{"formula": "4H-SiC", "case": "defect pair of a substitutional phosphorus impurity at the silicon site and a carbon vacancy, on the quasi-cubic site of C and the quasi-cubic site of Si, net spin 0 μB at charge +1 and 1 μB at charge 0, in a metastable form at charge +1", "xc": "r²SCAN + one-dimensional multiphonon theory with HSE06 coupling", "remark": "the carrier changes its orbital on the way; from an extrapolated curve; other routes probably dominate; such values missed their lab check badly, and real capture can be far faster", "direct NMP electron capture cross section, 300 K, charge state +1 [cm²]": 8e-17}
{"formula": "sapphire (Al2O3)", "case": "tungsten at an interstitial site, net spin 2 μB at charge +2 and 1 μB at charge +1", "xc": "HISS + one-dimensional multiphonon theory with HSE06 coupling", "remark": "from an extrapolated curve; other routes probably dominate; depends on where the coupling is taken; such values missed their lab check badly, and real capture can be far faster", "direct NMP electron capture cross section, 300 K, charge state +2 [cm²]": 1.6e-20}
{"formula": "monoclinic HfO2", "sg": "P2_1/c", "case": "defect pair of a substitutional nitrogen impurity at the oxygen site and a substitutional nitrogen impurity at the oxygen site, on the O site with 4 Hf neighbours at a mean 2.20 Å and the O site with 4 Hf neighbours at a mean 2.20 Å, net spin 0 μB at charge 0 and 1 μB at charge -1, in a metastable form at charge 0", "xc": "HSE06 + one-dimensional multiphonon theory", "remark": "one charge is never the lowest (negative U); a lower electronic state was found; the carrier changes its orbital on the way; from an extrapolated curve; other routes probably dominate; such values missed their lab check badly, and real capture can be far faster", "direct NMP electron capture cross section, 300 K, charge state 0 [cm²]": 4.1e-19, "direct NMP electron capture cross section, 150 K, charge state 0 [cm²]": 6e-19, "direct NMP electron capture cross section, 450 K, charge state 0 [cm²]": 3.1e-19, "nonradiative electron capture coefficient at 300 K, direct multiphonon emission, for a center initially in charge state 0 [cm³/s]": 3.8e-12, "apparent activation energy for thermally activated electron capture, from σ_n(T) near 300 K, capture at charge 0 [eV]": -0.02}